crystal, space group, system, method, remark, result, experiment
SnSi2N4, "Pm, #6", "substitutional Cr on the Si site (site 3 of 4), 1 out of 8", DFT-HSE06, -, theoretical widest DOS gap near the Fermi level E_F 2.301 eV; theoretical E_LUMO − E_HOMO 2.301 eV; net magnetic moment of the simulation cell (spin only) 2 μB; largest on-site spin moment 1.906 μB, -
Pb8S6SeTe, P2/m, "Sn substituting for Pb (site 3 of 4), 1 in 16", DFT-HSE06, -, theoretical widest DOS gap near the Fermi level E_F 0.505 eV; theoretical E_LUMO − E_HOMO 0.505 eV, -
Ba4Ta2O9, "P63/m, #176", -, ωB97X, -, theoretical widest DOS gap near the Fermi level E_F 10.29 eV; theoretical E_LUMO − E_HOMO 10.29 eV, -
hafnon (hafnium orthosilicate), -, -, r²SCAN0, -, theoretical widest DOS gap near the Fermi level E_F 8.382 eV; theoretical E_LUMO − E_HOMO 8.382 eV, HfSiO4 (amorphous): band gap 6.0 eV
ZrS3, P21/m, "Ag substituting for Zr, 25% Ag", HSE06+D3(BJ), doubtful, theoretical widest DOS gap near the Fermi level E_F 1.218 eV; net magnetic moment of the simulation cell (spin only) 0.341 μB; largest on-site spin moment 0.070 μB, "undoped ZrS3 (monoclinic, P21/m): optical gap 2.17 eV (single crystal, optical transmission)"
Pb3TiSn2O9, "P3m1, #156", "substitutional In on the Pb site (site 3 of 3), 1 out of 6", DFT-HSE06, doubtful, theoretical widest DOS gap near the Fermi level E_F 0.873 eV; net magnetic moment of the simulation cell (spin only) 0.500 μB; largest on-site spin moment 0.245 μB, -
Cd5Hg3S8, P3m1, -, HSE12, -, theoretical widest DOS gap near the Fermi level E_F 1.554 eV; theoretical E_LUMO − E_HOMO 1.554 eV, -
ordered Ga0.5Al0.5As0.5Sb0.5, "Cm, #8", "substitutional Zn on the Ga site (site 1 of 3), 1 out of 9", DFT (LDA), -, theoretical widest DOS gap near the Fermi level E_F 0.337 eV; theoretical E_LUMO − E_HOMO 0.000 eV, -